Compound	Symmetry	System	Method	Remark	Energy of substitution [eV]
cadmium mercury telluride CdHgTe2	P3m1	Al at the Cd position (site 3 of 3), substitution level 1/9	r2SCAN meta-GGA	doubtful	0.54
La-Cu-Bi compound La3Cu3Bi4	I-43d	Se at the Bi position, substitution level 1/16	r2SCAN meta-GGA	doubtful	-0.61
OsGa2	Fddd	Cd substituting for Ga, 1 in 24	DFT (PBEsol)	-	1.97
FeAs4	C2/m	C substituting for As (next to 3 As and 1 Fe), 1 in 24	rev-vdW-DF2	doubtful: it includes the strain energy of another functional's geometry	2.98
copper chromium tantalum sulfide Cu2Cr3TaS8	P2/m	Co at the Cu position, substitution level 1/4	DFT (PBEsol)	not the ground state; doubtful	-0.25
Li-Ir-Sn compound LiIrSn4	Fmmm	Au at the Li position, substitution level 1/4	r2SCAN+SOC	doubtful: it includes the strain energy of another functional's geometry	1.37
Cu-Al compound CuAl7	Cm	Ge at the Al position (next to 8 Al and 4 Cu), substitution level 1/42	DFT (PBEsol)	-	0.32
PbSe2	I4/mcm	Na substituting for Pb, 1 in 8	rev-vdW-DF2	-	-0.72
WCrCo2	P4/mmm	Hf substituting for W, 1 in 8	rev-vdW-DF2	doubtful: it includes the strain energy of another functional's geometry	-0.16
calcium tungsten oxide CaWO4	C2/c	Zr at the Ca position, substitution level 1/4	r2SCAN+D3(BJ)	-	2.02
MgCd5SeTe5	Pm	S substituting for Te (site 1 of 5), 1 in 10	HSE06 hybrid DFT	-	-0.22
Sc-Pt-Ga compound ScPt2Ga7	Fmmm	Si at the Ga position (12-fold site), substitution level 1/21	rev-vdW-DF2	doubtful: it includes the strain energy of another functional's geometry	0.56
Cd5ZnSeTe5	Cm	Sb substituting for Te (site 1 of 5), 1 in 15	HSE06 hybrid DFT	doubtful: it includes the strain energy of another functional's geometry	2.06
TaW4Mo3	Pmmm	Re substituting for Mo (site 1 of 2), 1 in 12	DFT (PBEsol)	-	0.04
Sr-Ca-La-Ir compound Sr2CaLaIr	P4/mmm	Au at the Ir position, substitution level 1/6	r2SCAN meta-GGA	-	-0.49
Pt-Pd-Al compound PtPdAl	Pnma	Si at the Al position, substitution level 1/8	DFT (PBEsol)	-	0.52